Simulation summary

Task: estimate the PBEsol result for monoclinic Sr2GaP2O8F2 [P21/c] ((001) biaxial strain, ε = +0.75%) (remark: without LO-TO splitting).
Answer: top zone-centre optical mode 1041 cm-1

Q: What does vdW-DF-cx give for tetragonal CHN (at 1.5 GPa) (remark: without LO-TO splitting)?
A: The top zone-centre optical mode is 2847 cm-1.

Task: estimate the MACE-MPA-0 (machine-learned potential) result for tetragonal WPd6Ga [P4/mmm] (remark: without LO-TO splitting).
Answer: top zone-centre optical mode 223 cm-1

Q: What does PBEsol give for ScLiO2 [P63/mmc] (remark: without LO-TO splitting)?
A: The top zone-centre optical mode is 921 cm-1.